Relaxed structures from a DFT study of the etch step (*O)2SiF2 + CF3(g) → (*O)SiF2(CF3) + *O• (CF3• breaking the Si-O back bond, from the Si side; once the site has reacted with 1 HF) on amorphous SiO2 with 4.1 F per nm²

They can include metastable forms and reference structures, such as a clean host or a free molecule. Learned potentials proposed many of the starting structures, and made any amorphous part.

A slab (CF10H7O54Si29, net moment 1 μB), relaxed in r2SCAN+rVV10 with the first 34 atoms held:
101
Lattice="12.0481 0 0 -0.1842 12.0409 0 0 0 25" pbc="T T F"
H 6.495 8.504 6
H 1.397 2.37 6.221
H 5.891 4.253 6.189
H 11.44 11.547 6.235
O 0.269 11.591 6.618
O 0.771 2.226 6.933
O 8.161 3.645 7.092
H 10.633 4.226 7.212
Si 6.606 3.958 7.436
Si 6.571 8.685 7.449
Si 0.771 0.764 7.654
O 7.192 10.182 7.744
H 2.94 4.14 7.884
Si 9.444 3.98 8.027
O 5.941 2.668 8.148
O 7.549 7.546 8.092
O 5.076 8.57 8.086
O 2.237 0.405 8.21
O 6.488 5.182 8.481
O 9.145 0.083 8.704
O 11.695 0.874 8.784
O 9.067 5.368 8.81
O 3.884 10.753 8.875
O 9.703 2.679 8.951
Si 7.654 6.183 8.968
Si 7.948 10.878 9.001
Si 3.326 0.06 9.347
Si 10.2 1.178 9.301
Si 4.285 9.267 9.312
O 8.806 9.659 9.647
O 2.968 8.441 9.835
O 6.863 11.426 10.101
O 5.329 9.28 10.562
O 2.308 11.819 10.685
Si 2.963 4.266 9.353
O 2.975 5.863 9.499
Si 5.349 2.511 9.638
O 4.48 1.149 9.66
O 4.339 3.709 10.003
O 1.74 3.56 10.178
O 7.332 6.464 10.524
O 6.622 2.621 10.629
Si 2.861 7.022 10.589
O 10.253 1.035 10.904
Si 9.216 9.518 11.219
O 1.444 6.798 11.345
O 10.75 9.919 11.444
O 4.16 7.037 11.573
Si 1.289 3.242 11.717
Si 7.116 11.559 11.707
O 11.726 3.067 11.754
O 8.99 8.023 11.765
Si 7.559 2.549 11.943
O 9.062 3.152 11.865
Si 4.989 8.403 11.925
Si 10.39 2.199 12.034
Si 7.677 7.102 11.96
Si 2.026 0.264 12.143
O 8.264 10.501 12.089
O 7.777 0.972 12.211
O 2.02 1.886 12.246
O 0.332 11.785 12.287
O 6.424 7.973 12.526
O 1.682 4.527 12.646
Si 11.597 10.443 12.71
O 5.82 11.323 12.66
Si 1.214 6.075 12.781
O 4.029 9.235 12.916
O 8.016 5.959 13.04
O 0.564 9.246 13.103
O 6.781 3.248 13.171
O 11.729 6.115 13.343
O 2.751 11.57 13.264
F 4.222 3.375 13.401
O 10.427 1.517 13.485
O 2.008 7.058 13.819
O 10.651 10.927 13.935
Si 3.404 10.269 13.99
Si 5.531 2.884 14.109
Si 5.69 11.806 14.213
Si 1.262 8.427 14.324
O 5.456 1.303 14.352
Si 10.784 0.385 14.587
Si 8.457 5.798 14.573
F 8.86 4.304 14.836
Si 11.308 6.551 14.863
O 9.714 6.745 14.929
O 2.358 9.451 14.928
O 4.602 10.855 14.91
F 7.077 11.596 14.947
F 0.186 0.719 15.122
O 0.057 7.905 15.288
F 2.75 2.152 15.532
F 5.668 3.633 15.472
F 7.267 6.179 15.513
F 2.448 4.308 15.632
C 1.859 3.124 15.676
H 8.905 0.12 15.76
O 9.806 0.44 15.85
F 11.719 5.394 15.847
F 1.166 2.973 16.78

A slab (CF10H7O54Si29, net moment 1 μB), relaxed in r2SCAN+rVV10 with the first 34 atoms held:
101
Lattice="12.0481 0 0 -0.1842 12.0409 0 0 0 25" pbc="T T F"
H 6.495 8.504 6
H 1.397 2.37 6.221
H 5.891 4.253 6.189
H 11.44 11.547 6.235
O 0.269 11.591 6.618
O 0.771 2.226 6.933
O 8.161 3.645 7.092
H 10.633 4.226 7.212
Si 6.606 3.958 7.436
Si 6.571 8.685 7.449
Si 0.771 0.764 7.654
O 7.192 10.182 7.744
H 2.94 4.14 7.884
Si 9.444 3.98 8.027
O 5.941 2.668 8.148
O 7.549 7.546 8.092
O 5.076 8.57 8.086
O 2.237 0.405 8.21
O 6.488 5.182 8.481
O 9.145 0.083 8.704
O 11.695 0.874 8.784
O 9.067 5.368 8.81
O 3.884 10.753 8.875
O 9.703 2.679 8.951
Si 7.654 6.183 8.968
Si 7.948 10.878 9.001
Si 3.326 0.06 9.347
Si 10.2 1.178 9.301
Si 4.285 9.267 9.312
O 8.806 9.659 9.647
O 2.968 8.441 9.835
O 6.863 11.426 10.101
O 5.329 9.28 10.562
O 2.308 11.819 10.685
Si 2.956 4.268 9.354
O 2.984 5.865 9.501
Si 5.347 2.512 9.639
O 4.483 1.146 9.66
O 4.328 3.702 10.005
O 1.725 3.576 10.182
O 7.334 6.471 10.524
O 6.619 2.637 10.629
Si 2.866 7.023 10.591
O 10.257 1.048 10.904
Si 9.241 9.515 11.209
O 1.451 6.795 11.348
O 10.779 9.913 11.416
O 4.163 7.043 11.579
Si 1.284 3.251 11.723
Si 7.137 11.545 11.706
O 11.72 3.079 11.774
O 9.002 8.023 11.762
O 9.041 3.155 11.883
Si 4.993 8.408 11.927
Si 10.378 2.209 12.04
Si 7.539 2.54 11.952
Si 7.684 7.109 11.958
Si 2.037 0.274 12.145
O 8.307 10.511 12.077
O 7.783 0.965 12.185
O 2.029 1.896 12.238
O 0.345 11.791 12.302
O 6.433 7.984 12.525
O 1.701 4.528 12.657
Si 11.61 10.44 12.694
O 5.886 11.268 12.711
Si 1.224 6.076 12.787
O 4.035 9.249 12.914
O 8.017 5.963 13.036
O 0.578 9.245 13.085
O 6.719 3.184 13.185
O 11.739 6.115 13.346
O 2.775 11.597 13.268
O 10.413 1.509 13.48
O 2.018 7.063 13.823
O 10.642 10.904 13.908
Si 3.414 10.286 13.989
F 4.306 2.921 14.069
Si 1.269 8.437 14.317
Si 5.881 11.582 14.312
Si 5.818 2.665 14.408
Si 10.727 0.355 14.571
Si 8.468 5.798 14.567
O 6.058 1.1 14.658
F 8.878 4.303 14.81
Si 11.318 6.558 14.864
O 9.724 6.746 14.925
O 2.358 9.468 14.918
O 4.606 10.835 14.936
F 7.189 10.972 14.962
F 0.099 0.705 15.167
O 0.059 7.921 15.278
F 7.282 6.175 15.513
F 6.172 3.471 15.696
H 8.723 11.833 15.726
O 9.667 0.379 15.768
F 11.739 5.415 15.858
C 2.844 1.338 16.273
F 1.998 2.316 16.501
F 2.414 0.189 16.757
F 4.046 1.631 16.758

A slab (CF10H7O54Si29, net moment 1 μB), relaxed in r2SCAN+rVV10 with the first 34 atoms held:
101
Lattice="12.0481 0 0 -0.1842 12.0409 0 0 0 25" pbc="T T F"
H 6.495 8.504 6
H 1.397 2.37 6.221
H 5.891 4.253 6.189
H 11.44 11.547 6.235
O 0.269 11.591 6.618
O 0.771 2.226 6.933
O 8.161 3.645 7.092
H 10.633 4.226 7.212
Si 6.606 3.958 7.436
Si 6.571 8.685 7.449
Si 0.771 0.764 7.654
O 7.192 10.182 7.744
H 2.94 4.14 7.884
Si 9.444 3.98 8.027
O 5.941 2.668 8.148
O 7.549 7.546 8.092
O 5.076 8.57 8.086
O 2.237 0.405 8.21
O 6.488 5.182 8.481
O 9.145 0.083 8.704
O 11.695 0.874 8.784
O 9.067 5.368 8.81
O 3.884 10.753 8.875
O 9.703 2.679 8.951
Si 7.654 6.183 8.968
Si 7.948 10.878 9.001
Si 3.326 0.06 9.347
Si 10.2 1.178 9.301
Si 4.285 9.267 9.312
O 8.806 9.659 9.647
O 2.968 8.441 9.835
O 6.863 11.426 10.101
O 5.329 9.28 10.562
O 2.308 11.819 10.685
Si 2.96 4.266 9.354
O 2.978 5.863 9.498
Si 5.348 2.511 9.637
O 4.481 1.148 9.66
O 4.335 3.706 10.005
O 1.734 3.566 10.181
O 7.334 6.466 10.525
O 6.624 2.623 10.624
Si 2.862 7.022 10.588
O 10.251 1.037 10.904
Si 9.221 9.521 11.218
O 1.444 6.797 11.342
O 10.754 9.926 11.444
O 4.161 7.037 11.572
Si 1.29 3.242 11.722
Si 7.119 11.558 11.707
O 11.727 3.062 11.764
O 8.993 8.026 11.765
Si 7.552 2.55 11.943
O 9.056 3.153 11.867
Si 4.99 8.402 11.924
Si 10.385 2.199 12.037
Si 7.681 7.105 11.96
Si 2.032 0.267 12.145
O 8.272 10.506 12.087
O 7.77 0.974 12.211
O 2.032 1.889 12.242
O 0.337 11.792 12.294
O 6.426 7.975 12.525
O 1.684 4.528 12.651
Si 11.601 10.449 12.711
O 5.831 11.309 12.668
Si 1.211 6.074 12.778
O 4.029 9.235 12.914
O 8.02 5.962 13.039
O 0.568 9.249 13.097
O 6.76 3.248 13.163
O 11.725 6.119 13.337
O 2.759 11.573 13.265
O 10.409 1.513 13.485
F 4.223 3.325 13.61
O 2.005 7.056 13.818
O 10.658 10.929 13.94
Si 3.406 10.268 13.99
Si 5.597 2.85 14.193
Si 5.733 11.757 14.233
Si 1.261 8.428 14.32
O 5.573 1.265 14.422
Si 10.772 0.387 14.59
Si 8.453 5.803 14.575
F 8.839 4.306 14.844
Si 11.31 6.55 14.86
O 9.717 6.738 14.934
O 2.36 9.447 14.924
O 4.606 10.841 14.916
F 7.113 11.463 14.95
F 0.163 0.746 15.135
O 0.053 7.909 15.282
F 7.263 6.201 15.508
F 2.829 1.807 15.559
F 5.829 3.58 15.553
H 8.904 0.058 15.765
O 9.784 0.432 15.847
F 11.735 5.398 15.843
F 2.309 11.953 16.583
C 2.866 1.169 16.717
F 4.069 1.252 17.259

A slab (CF10H7O54Si29, net moment 1 μB), relaxed in r2SCAN+rVV10 with the first 34 atoms held:
101
Lattice="12.0481 0 0 -0.1842 12.0409 0 0 0 25" pbc="T T F"
H 6.495 8.504 6
H 1.397 2.37 6.221
H 5.891 4.253 6.189
H 11.44 11.547 6.235
O 0.269 11.591 6.618
O 0.771 2.226 6.933
O 8.161 3.645 7.092
H 10.633 4.226 7.212
Si 6.606 3.958 7.436
Si 6.571 8.685 7.449
Si 0.771 0.764 7.654
O 7.192 10.182 7.744
H 2.94 4.14 7.884
Si 9.444 3.98 8.027
O 5.941 2.668 8.148
O 7.549 7.546 8.092
O 5.076 8.57 8.086
O 2.237 0.405 8.21
O 6.488 5.182 8.481
O 9.145 0.083 8.704
O 11.695 0.874 8.784
O 9.067 5.368 8.81
O 3.884 10.753 8.875
O 9.703 2.679 8.951
Si 7.654 6.183 8.968
Si 7.948 10.878 9.001
Si 3.326 0.06 9.347
Si 10.2 1.178 9.301
Si 4.285 9.267 9.312
O 8.806 9.659 9.647
O 2.968 8.441 9.835
O 6.863 11.426 10.101
O 5.329 9.28 10.562
O 2.308 11.819 10.685
Si 2.96 4.267 9.353
O 2.983 5.865 9.497
Si 5.348 2.511 9.638
O 4.482 1.147 9.66
O 4.334 3.705 10.006
O 1.732 3.573 10.181
O 7.333 6.467 10.524
O 6.624 2.626 10.626
Si 2.864 7.022 10.589
O 10.258 1.044 10.905
Si 9.228 9.516 11.214
O 1.448 6.795 11.344
O 10.762 9.92 11.431
O 4.162 7.039 11.575
Si 1.288 3.249 11.722
Si 7.127 11.552 11.706
O 11.723 3.08 11.765
O 8.995 8.023 11.764
Si 7.553 2.543 11.944
O 9.054 3.155 11.873
Si 4.989 8.405 11.925
Si 10.388 2.206 12.038
Si 7.679 7.106 11.96
Si 2.034 0.269 12.145
O 8.282 10.503 12.083
O 7.784 0.967 12.198
O 2.02 1.89 12.236
O 0.344 11.784 12.302
O 6.427 7.981 12.526
O 1.697 4.528 12.655
Si 11.6 10.441 12.705
O 5.854 11.301 12.689
Si 1.219 6.075 12.783
O 4.024 9.243 12.907
O 8.013 5.963 13.041
O 0.563 9.24 13.093
O 6.751 3.214 13.173
O 11.733 6.116 13.34
O 2.775 11.593 13.267
O 10.424 1.515 13.482
F 4.233 3.02 13.678
O 2.013 7.061 13.821
O 10.642 10.917 13.922
Si 3.408 10.278 13.988
Si 5.667 2.743 14.255
Si 1.262 8.431 14.32
Si 5.812 11.661 14.28
Si 10.749 0.372 14.583
O 5.826 1.182 14.584
Si 8.447 5.812 14.578
F 8.817 4.313 14.856
Si 11.314 6.549 14.862
O 9.72 6.739 14.929
O 2.352 9.464 14.918
O 4.612 10.817 14.925
F 7.166 11.195 14.952
F 0.128 0.714 15.163
O 0.057 7.909 15.284
F 7.262 6.228 15.51
F 5.837 3.579 15.563
F 2.146 2.698 15.723
H 8.712 11.959 15.734
O 9.717 0.412 15.803
F 11.734 5.399 15.848
F 2.758 0.674 16.261
C 3.077 1.955 16.284
F 3.345 2.36 17.508

A slab (CF10H7O54Si29, net moment 1 μB), relaxed in r2SCAN+rVV10 with the first 34 atoms held:
101
Lattice="12.0481 0 0 -0.1842 12.0409 0 0 0 25" pbc="T T F"
H 6.495 8.504 6
H 1.397 2.37 6.221
H 5.891 4.253 6.189
H 11.44 11.547 6.236
O 0.269 11.59 6.618
O 0.771 2.226 6.933
O 8.161 3.645 7.092
H 10.634 4.226 7.212
Si 6.606 3.958 7.436
Si 6.571 8.685 7.449
Si 0.771 0.764 7.654
O 7.192 10.182 7.744
H 2.94 4.14 7.884
Si 9.444 3.98 8.027
O 5.941 2.668 8.148
O 7.549 7.546 8.092
O 5.076 8.57 8.086
O 2.237 0.405 8.21
O 6.488 5.182 8.481
O 9.145 0.083 8.704
O 11.695 0.874 8.784
O 9.067 5.368 8.81
O 3.884 10.753 8.875
O 9.703 2.679 8.951
Si 7.654 6.183 8.968
Si 7.948 10.878 9
Si 3.326 0.06 9.346
Si 10.2 1.178 9.301
Si 4.285 9.267 9.312
O 8.806 9.659 9.647
O 2.968 8.441 9.835
O 6.863 11.426 10.101
O 5.329 9.28 10.562
O 2.308 11.819 10.685
Si 2.951 4.269 9.351
O 2.967 5.866 9.49
Si 5.333 2.516 9.633
O 4.477 1.151 9.656
O 4.329 3.714 10
O 1.735 3.559 10.183
O 7.347 6.473 10.524
O 6.598 2.631 10.636
Si 2.865 7.02 10.587
O 10.26 1.034 10.904
Si 9.24 9.534 11.213
O 1.453 6.789 11.348
O 10.777 9.933 11.424
O 4.171 7.029 11.561
Si 1.313 3.233 11.73
Si 7.132 11.566 11.707
O 11.752 3.042 11.785
O 9.003 8.044 11.765
Si 7.575 2.566 11.919
O 9.089 3.145 11.881
Si 4.996 8.395 11.921
Si 7.695 7.116 11.959
Si 10.412 2.176 12.052
O 8.307 10.536 12.078
Si 2.053 0.26 12.153
O 7.767 0.992 12.197
O 2.063 1.884 12.249
O 0.359 11.785 12.317
O 6.435 7.979 12.522
O 1.718 4.519 12.653
Si 11.615 10.437 12.707
O 5.869 11.286 12.692
Si 1.229 6.062 12.784
O 4.029 9.221 12.91
O 8.057 5.986 13.037
O 6.767 3.424 13.063
O 0.571 9.228 13.088
O 11.742 6.087 13.34
O 2.796 11.57 13.261
O 10.422 1.484 13.493
O 2.016 7.048 13.824
F 4.232 3.166 13.904
O 10.66 10.899 13.932
Si 3.414 10.254 13.992
Si 1.259 8.417 14.32
Si 5.814 11.645 14.28
O 5.814 1.173 14.544
Si 10.768 0.35 14.6
Si 8.452 5.755 14.57
F 8.773 4.229 14.764
Si 11.338 6.502 14.873
O 2.35 9.448 14.92
O 4.622 10.79 14.928
O 9.742 6.632 14.98
F 7.177 11.212 14.954
Si 5.041 2.479 15.061
F 0.15 0.704 15.162
O 0.049 7.888 15.274
F 7.271 6.16 15.51
O 9.751 0.387 15.831
F 2.836 1.106 15.823
F 6.005 3.487 15.768
F 11.823 5.365 15.843
H 8.722 11.976 15.754
C 3.761 1.933 16.364
F 3.098 2.971 16.907
F 4.352 1.256 17.375
